DFT results

Calculations on MeSO3H adsorbed on β-Si3N4(0001) with 6.0 F and 6.0 NH per nm² (coverage 0.67 per nm², intact) with rev-vdW-DF2//r2SCAN+rVV10 (remark: not checked against measurements) yield an adsorption energy (negative if bound) of -0.63 eV.
With r2SCAN+rVV10, we obtain for one In atom on a substrate-free InSe single layer with an isolated Se vacancy in the uppermost Se plane (at the transition state for passing through) a deformation energy of the sheet of 3.15 eV.